Calculated properties

According to HSE06 on r2SCAN geometries, Zn_Al at the As core of the 90° Shockley partial dislocation in cubic aluminum arsenide (F-43m) (Burgers vector 1/6⟨112⟩, line along ⟨110⟩, glide plane (111), core structure: glide set, with the double-period reconstruction, one defect per 16.1 Å of line) (remark: the same calculation in r2SCAN missed its lab check in Si; includes the potential of a charged line, which depends on the cell) has a segregation energy to the dislocation with EF at VBM + 0.77 eV, sign chosen so that positive means attraction of 0.69 eV and a segregation energy to the dislocation with EF at VBM + 1.45 eV, sign chosen so that positive means attraction of 0.69 eV.
At the LAK on r2SCAN geometries level, a Ga atom (bonded to 5 O at 1.85 to 2.27 Å) in a-In-Ga-O (cation ratio In:Ga = 1:5) (defect-free, melt-quenched sample 6) (remark: such values missed their lab check; a learned potential made the glass) shows a NQCC C_Q for Ga-71 of -13.7 MHz.
According to r2SCAN on HSE06 geometries, the Ge-Mg pair (GeAl–MgAl) in w-aluminum nitride (charge -1, spin 1/2, about C1 symmetry, nucleus: Al with 4 N at 1.86 to 1.91 Å, 3.15 Å from the atom with the most spin) (remark: this charge is never the stable one; rough, as it's sensitive to the k-mesh; the isotropic part lacks core polarization) has an a_iso(²⁷Al) of 11.7 MHz and a ²⁷Al anisotropic hyperfine constant b (A∥ = a + 2b) of 1.26 MHz.
According to PBEsol on HSE06 geometries, the Sc-Ti pair (ScHf–TiHf) in HZO (Pc) (polar orthorhombic phase, Hf and Zr in alternate (001) planes, charge 0, spin 1/2, about C1 symmetry, nucleus: Zr with 7 O at 2.03 to 2.26 Å, 3.16 Å from the atom with the most spin) (remark: not checked against measurements; a lower, rearranged state exists) has a ⁹¹Zr quadrupole coupling constant CQ of -36.0 MHz.
At the ωB97X-D3(BJ) level, gaseous CoH(CH3)Cl2 (remark: spin-contaminated; a species has a lower, rearranged form) shows a permanent dipole moment of 2.34 D.
At the binary-encounter-Bethe (BEB) theory on G0W0 levels//ωB97X-D3(BJ) level, gaseous MgFCl (name: chlorofluoromagnesium) (remark: this method missed its lab check) shows a total electron ionization (EI) cross-section maximum of 6.99 Å².
At the r2SCAN on r2SCAN+rVV10 geometries level, an O atom (bonded to H and P; one of 2 alike) of intact adsorbed BuPO3H2 on clean Cu(111) (at a coverage of 0.67/nm²) shows an O Bader charge (ground state) of -1.46 e, a QTAIM charge of O in the presence of the core hole, including the hole's charge of -0.95 e, an adsorbate's uptake of Bader electrons in response to core ionisation (overstates the charge transfer) of 0.47 and a full span of initial-state O 1s XPS shifts within the set of like atoms (highest − lowest) of 0.30 eV.
At the r2SCAN+rVV10 level, In_3 on unpassivated Ge(100) p(2×2) (buckled-dimer reconstruction) (most stable three-dimensional or standing geometry) shows a d_min(In-In) in the cluster of 2.96 Å, a minimum distance to surface Ge atoms of 2.67 Å, a Bader charge transfer from the cluster to the support (positive when the cluster loses electrons) of 0.76 e, a sum of the Hirshfeld spin moments of the cluster atoms of 0.0 μB and an adhesion energy from a single-point free-cluster reference at the supported geometry (positive if bound) of 4.07 eV.
At the ωB97X-D3(BJ) level, the gas-phase ligand exchange InH2Cl + BH3 → InH3 + BH2Cl shows a new In–H bond length in the first product of 1.72 Å, a Mayer bond order between the newly bonded In and H atoms in the first product of 0.96 and a q_Hirshfeld(In) in product 1 of 0.45 e.
At the ωB97M-V with measured sublimation enthalpies level, the reaction WCl5(g) + 5/4 Si2H6(g) → W(s) + 5/2 SiCl2(g) + 15/4 H2(g) (remark: this method missed its lab check) shows a ΔrH(298 K) of -0.87 eV.
At the r2SCAN meta-GGA level, an O atom (bonded to 2 Ga and 1 Zn; 3.39 Å from the defect) at an O vacancy (charge 0; the missing O was bonded to 1 Ga and 2 Zn; nearest metals Ga at 1.5 Å, Zn at 1.6 Å, Zn at 2.5 Å, Ga at 3.2 Å and Ga at 3.5 Å) in a-Ga-Zn-O (cation ratio Ga:Zn = 5:1) (remark: not checked against measurements; a learned potential made the glass; with the core hole its sign may differ) shows an initial-state O 1s core-level shift (CLS) from the mean O binding energy in the defect-free film of -0.30 eV and a ΔEB(O 1s, initial state) with respect to the same site in the defect-free cell of 0.06 eV.
According to HSE06 hybrid DFT, the C-F pair (CSi–FC) in 4H-silicon carbide (4H polytype, charge +2, spin 1/2, on the hexagonal site of Si and the quasi-cubic site of C, about Cs symmetry, nucleus: C with 4 Si at 1.88 to 1.89 Å, 4.42 Å from the atom with the most spin, mean of 2 alike) has a ¹³C hyperfine tensor eigenvalue with the smallest absolute value of 20.5 MHz, a ¹³C hyperfine principal value A2 (intermediate in magnitude) of 20.5 MHz, a largest-magnitude principal component of the carbon-13 HFC tensor of 24.9 MHz and a core polarisation term of the ¹³C isotropic HFCC of -1.01 MHz.
According to RPBE//rev-vdW-DF2, the reaction CH3CH2OH* → CH3CHOH* + H* on Ru(0001) precovered with 1.3 dmpd per nm² (1.59 nm² cell, dmpd: 2,4-dimethylpentadienyl) (remark: the clean surface's cell may differ in width) has a transition-state energy relative to that on the clean surface, both referenced to the gas phase of 0.22 eV.
At the ωB97M-V on a saddle from the learned potential OrbMol-v2 level, the gas-phase reaction Zr(CH3O)3Cl + CH3OH → Zr(CH3O)4 + HCl (remark: not checked against measurements; DFT didn't confirm this saddle) shows a singlet transition-state energy without ZPE relative to the free reactants of 20.0 kJ mol⁻¹.
At the LAK on r2SCAN geometries level, bulk InP (F-43m) in which 1.56% of the indium sites are occupied by lead (impurity density 3.1×10²⁰ cm⁻³) (periodic impurity array (q = 0), undoped r2SCAN+rVV10 latt. params., w/o SOC) (remark: not checked against measurements) shows a calculated mean energy of the majority-spin Pb s level in the gap relative to the VBM of 1.13 eV, a calculated lower edge of the majority-spin Pb s in-gap level relative to the valence band maximum of 0.89 eV, a calculated top of the majority-spin Pb s level in the gap above the valence band edge of 1.18 eV, a fractional occupation of the majority-spin Pb s level within the gap of 99 % and a Pb weight of the majority-spin Pb s gap level of 28 %.
According to BEEF-vdW on rev-vdW-DF2 geometries, an ordered monolayer of the phosphonic acid C11H25O4P (R-PO(OH)2 → RPO3H* + ½ H2, R = 11-hydroxyundecyl) on clean Au(111) (remark: not checked against measurements; without the herringbone reconstruction; a small difference, which magnifies errors) has a ΔE per added molecule (3.43 → 3.92 molecules/nm², ΔE < 0 favorable) of -0.3 eV and a ΔE per added molecule (3.92 → 4.58 molecules/nm², ΔE < 0 favorable) of -0.8 eV.
At the ωB97M-V//ωB97X-D3(BJ) level, the gas-phase dissociation SbCl2(NEt2)⁻ → SbCl2 + NEt2⁻ (remark: not checked against measurements) shows an energy of dissociation at 0 K of 3.19 eV.
At the r2SCAN+rVV10 level, the etch step *NH + HCl(g) → Cl (on 1 Ga) + *NH-H (HCl splitting its H-Cl bond; once the site has reacted with 1 HCl) on clean (10-10) facet of GaN (in-plane cell area of 0.99 nm²) (remark: charges from the smooth valence density) shows a total Bader charge of the atoms that came from the gas (after the step, with any gaseous product gone) of -0.15 e.
According to LAK on r2SCAN geometries, V-doped β-Ga2O3 (C2/m, 1.67% of Ga sites substituted, 6.3×10²⁰ cm⁻³) (uncharged dopants in a regular array, each next to 6 oxygen atoms, r2SCAN lattice as before doping, SOC ignored) (remark: not checked against measurements) has a proportion of the CBM wavefunction residing on V of 0.6 % and a CBM spin splitting (minority − majority) of 0.006 eV.
At the PBEsol ΔSCF on r2SCAN+rVV10 geometries level, a surface Hf atom (bonded to 6 O, and to N of the adsorbate; 1.0 Å below the adsorbate-free surface's top heavy atom) beside reacted HfCp(NMe2)3 (turned into C11H24HfN3 (with H from the slab, on Hf and O)) on OH-terminated m-HfO2(001) (7.6 bridging OH nm⁻²) (at a coverage of 0.95/nm²) (remark: its lab check passed, but had no case like this; its calibration, in a metal, may not carry over; other products may be lower; less sure for a transition metal in a compound) shows a Hf 4f7/2 BE (vs. E_vac of the adsorbate-free surface, one-point calibration to experiment) of 21.17 eV.
According to HSE06 hybrid DFT, the Mg-Mg pair (MgAl–MgAl) in alpha-aluminum oxide (charge 0, spin 1, about Ci symmetry, nucleus: O with 3 Al at 1.82 to 1.94 Å and 1 Mg at 1.94 Å, 2.86 Å from the atom with the most spin, mean of 2 alike) has an isotropic hyperfine parameter a for ¹⁷O of -1.12 MHz, an electron–nuclear dipolar coupling constant T for ¹⁷O (A∥ = A_iso + 2T) of -2.48 MHz, a ¹⁷O quadrupole coupling constant of 2.51 MHz, an asymmetry parameter η of 0.28, a spin density integrated over the atom's Voronoi cell of 0.029 electrons and a net s-electron spin within the atom's projector augmented-wave sphere of 0.001 electrons.
According to r2SCAN with semicore states, an O atom (bonded to 3 Ga at 1.82 to 2.18 Å) in a-Ga2O3 (defect-free, melt-quenched sample 7) (remark: such values missed their lab check; a learned potential made the glass; the sign means little, as η is near 1) has a ¹⁷O quadrupolar coupling constant C_Q of 5.16 MHz.
At the binary-encounter-Bethe (BEB) theory on G0W0 levels//ωB97X-D3(BJ) level, gaseous NH2OH (name: hydroxylamine) (remark: not checked against measurements) shows a total electron ionization cross section at 12 eV of 0.112 Å², a total electron ionization cross section at 15 eV of 0.532 Å², a total electron ionization cross section at 20 eV of 1.38 Å², a total electron ionization cross section at 30 eV of 2.86 Å², a total electron ionization cross section at 50 eV of 4.31 Å² and a total electron ionization cross section at 70 eV of 4.77 Å².
According to LAK on r2SCAN geometries, an O atom (bonded to 1 In and 3 Zn at 1.96 to 2.37 Å) in a-In-Zn-O (cation ratio In:Zn = 1:3) (defect-free, melt-quenched sample 6) (remark: such values missed their lab check; a learned potential made the glass) has a ¹⁷O quadrupolar coupling constant C_Q of -1.85 MHz.
According to rev-vdW-DF2, CH3CH2OH* dissociation to CH3CHOH* and H* on the Rh(111) surface at a Cp precoverage of 1.9 nm⁻² (A = 1.57 nm²) (remark: this method missed its lab check on clean surfaces' barriers; it binds differently on the clean surface; the clean surface's cell may differ in width) has a transition-state energy relative to that on the clean surface, both referenced to the gas phase of 0.07 eV.
According to HSE06 at r2SCAN's lattice, the Sb-Si pair (SbGe–SiGe) in rutile germania (P42/mnm) (C2v-symmetric defect, net charge +1) has a mean Si–O distance (defect Si to 4 O neighbours) of 1.784 Å.
At the PBE0-D3(BJ) on r2SCAN+rVV10 geometries level, the reaction Mg-O + HF → Mg-F + H-O of one molecule with one Mg-O bond in MgAl2O4 (amorphous) (at one 2.01 Å bond chosen for a low-lying TS, where the attacked Mg has 5 O neighbors and the leaving O has 2 Al and 1 Mg, at 98° and 151° to the bond) (remark: not checked against measurements; a learned potential made the glass; other bonds change too; the search is unsure in glasses with a metal) shows a pre-reactive complex energy relative to the separated reactants (free molecule and empty glass) of -0.48 eV.
At the optB88-vdW//rev-vdW-DF2 level, Ni(CH2CHCH2)2 adsorbed on Ni/Si-terminated NiSi(111) precovered with 5.2 CH3 per nm² (1.16 nm² cell) (remark: the same calculation in rev-vdW-DF2 missed its lab check on clean surfaces; it binds differently on the clean surface) shows a ΔE_ads relative to the clean surface (positive = weaker adsorption) of 2.60 eV.
At the RPBE level, cubic scandium trialuminide (Pm-3m) (L1₂ structure, superimposed hydrostatic pressure of 8 GPa, [100] tension, other stresses relaxed, stress and strain relative to the pressurized cell) (remark: past the first instability in r2SCAN) shows a true stress in tension at 17.5% strain of 19.4 GPa, a true stress in tension at 20% strain of 20.7 GPa, a true stress in tension at 22.5% strain of 21.8 GPa, a true stress in tension at 25% strain of 22.7 GPa, a true stress in tension at 27.5% strain of 23.2 GPa and a true stress in tension at 30% strain of 23.4 GPa.
At the r2SCAN+rVV10//rev-vdW-DF2 level, the reaction Cu(hfac)(cod)* + H* → Cu(cod)* + Hhfac* on Al/Cu-terminated θ-CuAl2(101) (Hhfac: hexafluoroacetylacetone (enol), cod: 1,5-cyclooctadiene, hfac: hexafluoroacetylacetonate) (remark: this method puts whole depositions too far uphill) shows a reaction energy relative to isolated adsorbed species, without coadsorbate interactions of 0.15 eV.
At the ωB97M-V//ωB97X-D3(BJ) level, the gas-phase abstraction Ir(acac)(cod) + CH3 → Ir(CH3C(O)CHC(CH2)O)(cod) + CH4 (acac: acetylacetonate, cod: 1,5-cyclooctadiene) (remark: this method missed its lab check on transition metals' reaction enthalpies) shows a ΔH_rxn at 298 K of -44.1 kJ mol⁻¹, a reaction free energy ΔG at 100 °C and 1 bar of -41.6 kJ mol⁻¹, a reaction free energy ΔG at 200 °C and 1 bar of -41.1 kJ mol⁻¹, a reaction free energy ΔG at 300 °C and 1 bar of -40.6 kJ mol⁻¹ and a reaction free energy ΔG at 400 °C and 1 bar of -40.0 kJ mol⁻¹.
At the r2SCAN+rVV10 level, HfO2 (polar orthorhombic Pca2₁) doped with Er on 6.25% of the cation sublattice and charge-balanced by vacancies on 1.56% of O sites ((111) film, εxx = εyy = -2%, single SQS cell (Hf30Er2O63), lowest unconstrained switching pathway found, 32 f.u. switched) (remark: 4f levels left out) shows a volume per cation site at the transition state of 33.00 Å3 and a calculated electronic band gap (at the transition state) of 3.67 eV.